NF3 adsorbed on silicon (100)-(2×1) with one NH2 and one H on every dimer, the NH2 groups lined up on the same side of the row, coverage 0.85 per nm², reacted: split into N (on Si) and 3 × F (on Si), 3 F-N bonds opened; r2SCAN+rVV10 (remark: not checked against measurements; other products may be lower); E_ads for reactive adsorption from the gas phase (negative if exothermic) -11.21 eV
amorphous indium-zinc oxide (1:1 In:Zn), O atom (bonded to 3 In and 1 Zn; 3.07 Å from the defect) at interstitial H (charge -1; as H on metal; nearest metals In at 1.7 Å, In at 1.9 Å, In at 2.7 Å, In at 2.8 Å and In at 3.4 Å); r2SCAN meta-GGA (remark: such values missed their lab check; a learned potential made the glass; usually not the lowest form at this charge; the sign means little, as η is near 1); electric quadrupole coupling constant C_Q of the O-17 nucleus -3.04 MHz; quadrupole asymmetry parameter η 1
polar orthorhombic (Pca21) ZrO2 with Ge on 6.25% of the cation sites and uncompensated vacancies on 1.56% of the O sites, stress-free, one quasi-random Zr30Ge2O63 cell, uniform polarization reversal with the polar and spacer layers swapping roles; r2SCAN+rVV10; anion switching displacement relative to the cations (mean) 0.484 Å; effective anion charge averaged over the switching path -1.95 e
Au/Cu(100) (single adatom), not reacted with the substrate; r2SCAN+rVV10 (remark: this method missed its lab check); adatom binding energy Eb, free-atom reference (positive = bound) 3.78 eV